{"compound": "BaB2SiS6", "space_group": "P1", "method": "PET-MAD-S 1.6 (machine-learned potential)", "remark": "without LO-TO splitting", "highest optical phonon frequency at Γ [cm⁻¹]": 686}
{"compound": "ScZn2", "space_group": "P-62m", "method": "r2SCAN", "heat of formation [eV/atom]": -0.40}
{"compound": "CdI2-type germanium(II) iodide", "system": "-0.75% biaxial strain in the (0001) plane", "method": "rVV10", "strain-induced change in total energy [meV atom⁻¹]": 0.577, "avg. in-plane stress (+ = tension) [GPa]": -0.343}
{"compound": "Ge3Sn2SeTe4", "space_group": "I4mm", "method": "PBE0-1/3+SOC", "remark": "doubtful", "theoretical energy band gap [eV]": 0.95}
{"compound": "ZrSnBr8", "space_group": "P2", "method": "r2SCAN+D3(BJ)-ATM", "low-frequency dielectric constant": 7.3}
{"compound": "LiSb3O4I2", "space_group": "Amm2", "method": "DD-RSH-CAM", "theoretical energy band gap [eV]": 2.35}
{"compound": "Li2TlSbO4", "space_group": "I-42m", "method": "r2SCAN+D4", "low-frequency dielectric constant": 12.4}
{"compound": "Ta7Pt", "space_group": "I4/mmm", "method": "PET-MAD-S 1.6 (machine-learned potential)", "mean atomic volume [A^3/atom]": 17.5}